DFT results

Q: What does r2SCAN give for Au2Nb5 (I4/mmm)?
A: The calculated density is 11.40 g/cm3, the E_hull (compound itself excluded from the hull) is 32 meV per atom, the energy of cohesion is 5.69 eV/atom and the electronic DOS g(EF) is 0.92 per eV per atom.

Q: What does LDA give for Cd2Rh5SiB2 (P4/mbm)?
A: The calculated density is 10.57 g/cm3, the E_hull (compound itself excluded from the hull) is 2 meV per atom and the electronic DOS g(EF) is 0.24 per eV per atom.

Task: estimate the r2SCAN+rVV10 result for Al4CdAs2Se4 (C222).
Answer: calculated density 4.23 g/cm3, E_hull (compound itself excluded from the hull) 19 meV per atom and energy of cohesion 3.83 eV/atom

Task: estimate the r2SCAN result for KBe4P3 (P4/mmm).
Answer: calculated density 2.22 g/cm3, E_hull (compound itself excluded from the hull) -45 meV per atom and energy of cohesion 3.76 eV/atom